At the r2SCAN meta-GGA level, Mg3NbPd4 in P4/mmm shows a states at the Fermi level of 0.40 per eV per atom. At the r2SCAN meta-GGA level, Ni3Cu2Ga2 in C2/m shows a states at the Fermi level of 0.49 per eV per atom. At the r2SCAN meta-GGA level, Ir2SiY3 in Pnma shows a states at the Fermi level of 0.71 per eV per atom. According to r2SCAN meta-GGA, SrCaPd4Ge2 in P-6m2 has a states at the Fermi level of 0.48 per eV per atom. According to r2SCAN meta-GGA, PPd3Y2 in Fmmm has a states at the Fermi level of 0.28 per eV per atom. At the r2SCAN meta-GGA level, CCr4Ga2N in P-3m1 shows a states at the Fermi level of 0.48 per eV per atom. At the r2SCAN meta-GGA level, AlIn2Ir2PdZr3 in Amm2 shows a states at the Fermi level of 0.32 per eV per atom. At the r2SCAN meta-GGA level, BaInPt2Sn in P4/nmm shows a states at the Fermi level of 0.42 per eV per atom. At the r2SCAN+rVV10 level, CePu2Rb2S6 in C2/m shows a states at the Fermi level of 0.92 per eV per atom. According to r2SCAN meta-GGA, C2NZr3 in I4/mmm has a states at the Fermi level of 0.20 per eV per atom. At the r2SCAN meta-GGA level, GaTi2 in P63/mmc shows a states at the Fermi level of 0.70 per eV per atom. At the r2SCAN meta-GGA level, Cu2Pd3Ti2 in C2/m shows a states at the Fermi level of 0.53 per eV per atom. At the r2SCAN meta-GGA level, CaYSi3 in Cmcm shows a states at the Fermi level of 0.53 per eV per atom. At the r2SCAN meta-GGA level, Ag6F12Ta in R-3 shows a states at the Fermi level of 0.35 per eV per atom. According to r2SCAN meta-GGA, CuGa2Y in R-3m has a states at the Fermi level of 0.34 per eV per atom. According to r2SCAN meta-GGA, Ru5Si2TaZr2 in P4/mbm has a states at the Fermi level of 0.42 per eV per atom.